DFT results

1. Zr₄LaSe₈ in R-3m, S substituting for Se (3-fold site), 1 in 16: PBEsol ΔE_sub -0.4 eV
2. TaLaBa₂O₆ in R-3, Zr substituting for La, 1 in 4: r2SCAN ΔE_sub 0.9 eV
3. Ga₂CuAsSe₂ in I-4m2, Sn substituting for As, 1 in 9: PBEsol ΔE_sub 1.4 eV
4. Sn₂Ru in I4/mcm, Pt substituting for Sn, 1 in 16: HSE06 ΔE_sub 0.7 eV
5. InRh₄Ca₂Sb₃ in C222, Pb substituting for Sb (4-fold site), 1 in 9: AM05 (remark: doubtful: it includes the strain energy of another functional's geometry) ΔE_sub 1.0 eV
6. Cu₂CaSr₂ in P4/mbm, La substituting for Ca, 1 in 6: PBEsol ΔE_sub 0.4 eV
7. La2Pd4InSi3 in P-4m2, Pt substituting for Pd (site 3 of 3), 1 in 16: r2SCAN ΔE_sub -0.6 eV
8. TaSnTiSe₆ in P3m1, Al substituting for Sn, 1 in 4: LDA (remark: doubtful: it includes the strain energy of another functional's geometry) ΔE_sub -1.4 eV
9. Sn₃TiS₇Se in R3m, As substituting for S (site 3 of 3), 1 in 14: PBEsol ΔE_sub 1.4 eV
10. LaScB2O6 in R-3, Y substituting for La, 1 in 4: PBEsol (remark: doubtful: it includes the strain energy of another functional's geometry) ΔE_sub -0.2 eV
11. CuAl3 in I4/mmm, Hg substituting for Al (site 1 of 2), 1 in 24: LDA (remark: doubtful: it includes the strain energy of another functional's geometry) ΔE_sub -0.2 eV
12. Cd₃SSe₂ in P3m1, In substituting for Cd (site 3 of 6), 1 in 18: PET-OMat-S (machine-learned potential) ΔE_sub 0.4 eV
13. Ga4NPAs2 in Pmm2, O substituting for N, 1 in 4: r2SCAN ΔE_sub -2.2 eV
14. TaTi₂ZrN₄ in P2/m, Sb substituting for Ta, 1 in 4: r2SCAN ΔE_sub 6.0 eV
15. Cu₄AuLa₂Si₃ in C222, Ge substituting for Si (5-fold site), 1 in 9: r2SCAN ΔE_sub -0.1 eV
16. VNb₂Ta₃C₆ in P3m1, Ti substituting for Ta (site 2 of 3), 1 in 12: r2SCAN+SOC (remark: doubtful: it includes the strain energy of another functional's geometry) ΔE_sub -1.0 eV